Crystal	Space group	System	Theory	Result
LaOCl	P4/nmm	-	GGA-PBEsol	lowest optical phonon at the zone centre (negative if imaginary) 115.4 cm⁻¹; mean lattice thermal conductivity at 300 K 5.279 W/(m K); lattice thermal conductivity across the c axis at 300 K 6.863 W/(m K); lattice thermal conductivity along the c axis at 300 K 2.113 W/(m K); mean lattice thermal conductivity at 300 K with a single isotope of each element 5.332 W/(m K)
ordered BeSe0.5S0.5	P-4m2, tetragonal	3 + 3 superlattice	GGA-PBEsol	theoretical band gap 2.40 eV
KMgH3	Pm-3m	-1.5% uniaxial strain along [111]	GGA-PBEsol	mean electron effective mass 0.35 m_e
antifluorite Rb2S	Fm-3m	+0.75% uniaxial strain along [001]	HSE06@PBE	theoretical smallest direct gap 3.273 eV